{"formula": "α-cristobalite SiO2(101) slab terminated by 4.9 single Si–OH groups per nm² of surface", "case": "etch step (*O)3Si(OH) + H2O(g) → (*O)2Si(OH)2 + *OH (H2O breaking the Si-O back bond, with a neighbouring group of the surface as the proton's relay), 1.63 nm² cell", "xc": "r2SCAN+rVV10", "product Si-O bond length (new bond) [angstrom]": 1.66, "length of the new O-H bond in the product (shorter of two) [Å]": 0.97, "length of the new O-H bond in the product (longer of two) [Å]": 0.97}
{"formula": "amorphous HfO2 with 6.7 OH per nm²", "case": "reaction APTES → Si(OEt)2(C3H8N)* + OEt* (with further changes of bonds; APTES = (3-aminopropyl)triethoxysilane), 1.19 nm² cell", "xc": "r2SCAN+rVV10", "remark": "one patch of a glass that a learned potential made; other bonds change too", "product-state length of the newly formed Si–O bond [angstrom]": 1.62, "product-state length of the newly formed O–Hf bond [angstrom]": 2.28}
{"formula": "OH/H-terminated Si(100)-(2×1) (one of each per dimer, all OH on the same side of the dimer row)", "case": "reaction O-H* + SiH2Cl2 → O-SiH2Cl* + HCl (first ligand exchange), 1.18 nm² cell", "xc": "r2SCAN+rVV10", "final-state Si–O bond length (new bond) [angstrom]": 1.61}